With LAK on r2SCAN geometries, we obtain for an O atom (bonded to 2 Ga and 1 Zn; 3.70 Å from the defect) at an O vacancy (charge 0; the missing O was bonded to 3 Ga; nearest metals Ga at 1.6 Å, Ga at 1.7 Å, Zn at 3.4 Å, Zn at 3.4 Å and Ga at 3.5 Å) in gallium zinc oxide (amorphous, 2 Ga per 1 Zn) (remark: such values missed their lab check; a learned potential made the glass; includes a lasting rearrangement of the glass) a ¹⁷O NMR quadrupolar coupling parameter C_Q of 5.50 MHz.
Calculations on an O atom (bonded to 3 In; 2.67 Å from the defect) at interstitial H (charge -1; as H on metal; nearest metals In at 1.9 Å, In at 2.0 Å, In at 3.0 Å, Zn at 3.5 Å and Zn at 3.6 Å) in amorphous InGaZnO_x (In/Ga/Zn molar ratio 2/1/3) with DFT-r2SCAN (remark: such values missed their lab check; a learned potential made the glass; usually not the lowest form at this charge; includes a lasting rearrangement of the glass) yield a ¹⁷O NMR quadrupolar coupling parameter C_Q of 5.30 MHz and a quadrupolar asymmetry parameter ηQ of 0.20.
With DFT-r2SCAN, we obtain for an O atom (bonded to 2 In and 1 Ga; 3.02 Å from the defect) at interstitial H (charge -1; as a hydroxyl; nearest metals Zn at 2.4 Å, Zn at 2.4 Å, Ga at 2.8 Å, In at 2.9 Å and Ga at 3.0 Å) in amorphous In-Ga-Zn oxide (In:Ga:Zn = 2:1:1) (remark: such values missed their lab check; a learned potential made the glass; it may ionize in a larger cell; metals trap two of the electrons, and in HSE06 such forms are almost never as stable as charge +1) a ¹⁷O NMR quadrupolar coupling parameter C_Q of 5.42 MHz and a quadrupolar asymmetry parameter ηQ of 0.23.
With HSE06 on r2SCAN geometries, we obtain for an O atom (neighbours In at 2.16 Å (which has 4 O), In at 2.18 Å (5 O), In at 2.21 Å (6 O), In at 2.21 Å (6 O); 2.53 Å from the defect) at an O vacancy holding one H (charge -1; as H on metal; the missing O was bonded to 3 In; nearest metals In at 1.7 Å, In at 2.3 Å, In at 2.5 Å, In at 3.0 Å and In at 3.0 Å) in indium zinc oxide (amorphous, 2 In per 1 Zn) (remark: such values missed their lab check; a learned potential made the glass; the structure isn't a minimum in HSE06; it may ionize in a larger cell; metals trap two of the electrons, and in HSE06 such forms are almost never as stable as charge +1) a ¹⁷O NMR quadrupolar coupling parameter C_Q of 1.68 MHz and a quadrupolar asymmetry parameter ηQ of 0.42.
With DFT-r2SCAN, we obtain for an O atom (neighbours Ga at 1.84 Å (which has 4 O), Zn at 1.91 Å (4 O), Zn at 2.02 Å (4 O); 3.53 Å from the defect) at an O vacancy holding one H (charge -1; as H on metal; the missing O was bonded to 4 Zn; nearest metals Zn at 1.6 Å, Zn at 1.8 Å, Zn at 1.8 Å, Zn at 2.5 Å and Zn at 3.4 Å) in gallium zinc oxide (amorphous, 1 Ga per 5 Zn) (remark: such values missed their lab check; a learned potential made the glass; metals trap two of the electrons, and in HSE06 such forms are almost never as stable as charge +1) a ¹⁷O NMR quadrupolar coupling parameter C_Q of -3.01 MHz and a quadrupolar asymmetry parameter ηQ of 0.82.
Calculations on an O atom (bonded to 1 In and 3 Zn at 1.95 to 2.13 Å) in indium zinc oxide (amorphous, 1 In per 3 Zn) (undefected host, quenched structure no. 6) with r2SCAN with semicore states (remark: such values missed their lab check; a learned potential made the glass) yield a ¹⁷O NMR quadrupolar coupling parameter C_Q of -1.81 MHz.
Calculations on an O atom (neighbours Ga at 1.88 Å (which has 4 O), Zn at 1.90 Å (3 O), Zn at 1.94 Å (4 O), Zn at 2.31 Å (5 O); 2.48 Å from the defect) at an O vacancy holding one H (charge +1; as H on metal; the missing O was bonded to 1 Ga and 2 Zn; nearest metals Ga at 1.7 Å, Zn at 2.0 Å, Zn at 2.1 Å, Ga at 3.0 Å and Zn at 3.4 Å) in gallium zinc oxide (amorphous, 1 Ga per 2 Zn) with DFT-r2SCAN (remark: such values missed their lab check; a learned potential made the glass) yield a ¹⁷O NMR quadrupolar coupling parameter C_Q of 3.22 MHz and a quadrupolar asymmetry parameter ηQ of 0.35.
With LAK on r2SCAN geometries, we obtain for an O atom (bonded to 2 Ga and 1 Zn at 1.82 to 1.95 Å) (the higher in coupling of 2 such) in gallium zinc oxide (amorphous, 1 Ga per 1 Zn) (undefected host, quenched structure no. 6) (remark: such values missed their lab check; a learned potential made the glass) a ¹⁷O NMR quadrupolar coupling parameter C_Q of 5.93 MHz.
With DFT-r2SCAN, we obtain for an O atom (bonded to 3 In and 1 Ga; 3.61 Å from the defect) at an O vacancy holding one H (charge -1; as H on metal; the missing O was bonded to 2 In and 1 Ga; nearest metals Ga at 1.7 Å, In at 1.8 Å, In at 2.2 Å, Ga at 3.1 Å and Ga at 3.4 Å) in amorphous In-Ga-Zn oxide (In:Ga:Zn = 3:2:1) (remark: such values missed their lab check; a learned potential made the glass; it may ionize in a larger cell; metals trap two of the electrons, and in HSE06 such forms are almost never as stable as charge +1) a ¹⁷O NMR quadrupolar coupling parameter C_Q of -1.93 MHz and a quadrupolar asymmetry parameter ηQ of 0.68.
With DFT-r2SCAN, we obtain for an O atom (bonded to 1 In and 2 Ga; to 2 In and 1 Ga without the defect; 2.33 Å from the defect) at interstitial H (charge -1; as a hydroxyl; nearest metals Ga at 2.2 Å, In at 2.6 Å, Ga at 2.8 Å, Ga at 2.8 Å and Ga at 3.1 Å) in indium gallium oxide (amorphous, 1 In per 5 Ga) (remark: such values missed their lab check; a learned potential made the glass; metals trap two of the electrons, and in HSE06 such forms are almost never as stable as charge +1; includes a lasting rearrangement of the glass) a ¹⁷O NMR quadrupolar coupling parameter C_Q of 3.89 MHz and a quadrupolar asymmetry parameter ηQ of 0.89.
Calculations on an O atom (bonded to 2 Ga and 1 Zn; 3.71 Å from the defect) at an O vacancy holding one H (charge -1; as H on metal; the missing O was bonded to 2 Ga and 1 Zn; nearest metals Ga at 1.5 Å, Ga at 1.5 Å, Zn at 2.0 Å, Zn at 3.8 Å and In at 3.8 Å) in InGaZnO4 with an amorphous structure with LAK on r2SCAN geometries (remark: such values missed their lab check; a learned potential made the glass; metals trap two of the electrons, and in HSE06 such forms are almost never as stable as charge +1) yield a ¹⁷O NMR quadrupolar coupling parameter C_Q of 4.59 MHz.
With DFT-r2SCAN, we obtain for an O atom (bonded to 1 Ga and 3 Zn; 3.10 Å from the defect) at an O vacancy (charge +2; the missing O was bonded to 1 Ga and 2 Zn; nearest metals Zn at 2.3 Å, Zn at 2.4 Å, Ga at 2.5 Å, Zn at 2.9 Å and Ga at 3.0 Å) in amorphous InGaZnO_x (In/Ga/Zn molar ratio 1/3/6) (remark: such values missed their lab check; a learned potential made the glass) a ¹⁷O NMR quadrupolar coupling parameter C_Q of -2.35 MHz and a quadrupolar asymmetry parameter ηQ of 0.37.
With r2SCAN with semicore states, we obtain for an O atom (bonded to 2 Ga at 1.77 to 1.80 Å) in amorphous Ga-Zn oxide (Ga:Zn = 5:1) (defect-free, quenched sample 7) (remark: such values missed their lab check; a learned potential made the glass) a ¹⁷O NMR quadrupolar coupling parameter C_Q of -4.82 MHz.
With DFT-r2SCAN, we obtain for an O atom (bonded to 3 In and 1 Ga; 3.96 Å from the defect) at interstitial H (charge -1; as H on metal; nearest metals In at 1.8 Å, In at 1.9 Å, Zn at 2.7 Å, Zn at 3.4 Å and In at 3.4 Å) in amorphous In-Ga-Zn oxide (In:Ga:Zn = 5:1:3) (remark: such values missed their lab check; a learned potential made the glass; usually not the lowest form at this charge; includes a lasting rearrangement of the glass) a ¹⁷O NMR quadrupolar coupling parameter C_Q of -3.14 MHz and a quadrupolar asymmetry parameter ηQ of 0.79.
Calculations on an O atom (bonded to 1 In, 1 Ga and 2 Zn at 1.92 to 2.22 Å) in amorphous InGaZnO_x (In/Ga/Zn molar ratio 1/4/1) (undefected host, quenched structure no. 3) with r2SCAN with semicore states (remark: such values missed their lab check; a learned potential made the glass; the sign means little, as η is near 1) yield a ¹⁷O NMR quadrupolar coupling parameter C_Q of 1.97 MHz.
With DFT-r2SCAN, we obtain for an O atom (bonded to 2 In, 1 Ga and 1 Zn; 3.88 Å from the defect) at an O vacancy with one H 3.0 Å away (charge -1; as H on metal; the missing O was bonded to 1 In and 2 Zn; the metals nearest to the vacant site are In at 1.5 Å, Zn at 1.7 Å, Zn at 2.6 Å, Ga at 3.1 Å and Zn at 3.1 Å) in amorphous In-Ga-Zn oxide (In:Ga:Zn = 1:1:4) (remark: such values missed their lab check; a learned potential made the glass; metals trap two of the electrons, and in HSE06 such forms are almost never as stable as charge +1; the sign means little, as η is near 1) a ¹⁷O NMR quadrupolar coupling parameter C_Q of 2.82 MHz and a quadrupolar asymmetry parameter ηQ of 0.95.